First-principles data

formula & space group & system & theory & fractional contribution of the defect's nitrogen atom to the kinetic energy of the mode & fraction of the mode's kinetic energy on a Ga atom 2.01 Å from the defect's N atom \\
\hline
wurtzite GaN & P63mc & B on Ga's site next to interstitial N, charge -1, Cs symmetry, local vibrational mode: the 9th highest of 10, in a phonon gap & r²SCAN & 0.04 & 0.03 \\